Calculated properties

At the r2SCAN-D4/SMD//B3LYP-D4 level, the aqueous cleavage of the Si-N bond of Si(NH2)(OH)2-NHSiH3 (a cluster model of silicon nitride) by HO2⁻ (keeping its O-O bond) (3 further explicit waters, etchant at 1 mol/L, associative path) (remark: this method missed its lab check; the change with temperature is unreliable; a deeper minimum may come first, from which it would be higher; ωB97M-V's Si-N barriers are far below those from measured etch rates) shows a log10 of the Eyring rate constant per bond (s⁻¹) at 80 °C and 1 M etchant of 7.4.

At the r2SCAN-D4/SMD//B3LYP-D4 level, water attack on cluster-modeled ScN (Sc(OH)F(H2O)-NHSc(OH)2(H2O)) with Sc-N bond rupture in aqueous solution (3 further explicit waters, in pure water, hydrolysis) (remark: this method missed its lab check; the change with temperature is unreliable; the metal has fewer neighbors than in many solids, so may react far more easily than its film; the metal may hold too few waters; ωB97M-V's barriers on metals are below measured ones; forms with a further bridge, which can be much lower, were left out) shows a log10 of the Eyring rate constant per bond (s⁻¹) in pure water at 80 °C of 6.2 and a log10 of the Eyring rate constant per bond (s⁻¹) in pure water at 160 °C of 6.7.

At the LC-ωPBE-D3(BJ)/SMD//B3LYP-D4 level, breaking of the Si-H bond of SiF3-H by HF2⁻ ions accompanied by NH4⁺ in aqueous solution (3 further explicit waters, etchant at 1 mol/L, its parts already together, associative path) (remark: this method missed its lab check; the change with temperature is unreliable; rough, as its top isn't a saddle) shows a log10 of the Eyring rate constant per bond (s⁻¹) at 80 °C and 1 M preassociated etchant of 6.7.

At the ωB97M-V/C-PCM//B3LYP-D4 level, the H3O⁺-promoted hydrolysis of the Si–N bond of the Si3N4 model cluster Si(OH)3-NHSiH3 in water (6 further explicit waters, etchant at 1 mol/L, associative path) (remark: this method missed its lab check; the change with temperature is unreliable; ωB97M-V's Si-N barriers are far below those from measured etch rates) shows a log10 of the Eyring rate constant per bond (s⁻¹) at 80 °C and 1 M etchant of 6.2 and a log10 of the Eyring rate constant per bond (s⁻¹) at 160 °C and 1 M etchant of 5.5.